DFT results

With r2SCAN+rVV10, we obtain for Bi_2 cluster on monolayer MoTe2 (lowest heaped or upright form) a shortest Bi-Bi distance in the cluster of 2.67 Å, a nearest-neighbour distance to surface Te of 3.66 Å, a sum of the Bader charges of the cluster atoms of 0.03 e, a Hirshfeld-partitioned net spin moment on the supported cluster of 0.1 μB and an adhesion energy of the cluster to the support, without cluster relaxation energy (positive = attractive) of 0.35 eV.

With r2SCAN+rVV10, we obtain for Bi_3 cluster on hydroxylated α-Al2O3(0001) with 15.3 bridging OH groups per nm² (lowest flat-lying form) (remark: the flat form isn't level) a shortest Bi-Bi distance in the cluster of 2.90 Å, a nearest-neighbour distance to surface O of 2.48 Å, a sum of the Bader charges of the cluster atoms of 0.05 e, a Hirshfeld-partitioned net spin moment on the supported cluster of 0.9 μB and an adhesion energy of the cluster to the support, without cluster relaxation energy (positive = attractive) of 1.00 eV.